DFT (PBEsol) run on tetragonal ZrW2Si2 [I4/mmm], cell parameters taken from Co2ZrSi2 finished: D(E) averaged from about 0.2 eV below to about 0.2 eV above EF = 0.743 states/eV per atom
vdW-DF-cx run on trigonal Pd2HfTe4Se2 [P3m1], under biaxial strain of +1.6% in the (0001) plane, other dimensions fixed finished: D(E) averaged from about 0.2 eV below to about 0.2 eV above EF = 0.493 states/eV per atom
PBE+SOC run on trigonal NbTiC [P3m1], (0001) plane strained biaxially by -1.5% finished: D(E) averaged from about 0.2 eV below to about 0.2 eV above EF = 0.965 states/eV per atom, Fermi velocity averaged over the Fermi surface = 2.562 10⁵ m/s
revPBE run on cubic MnTiSr2Se6 [Fm-3m] finished: D(E) averaged from about 0.2 eV below to about 0.2 eV above EF = 0.458 states/eV per atom, spin polarisation of the electronic states near the Fermi level = 24.57 %, maximum site-projected spin moment = 3.018 μ_B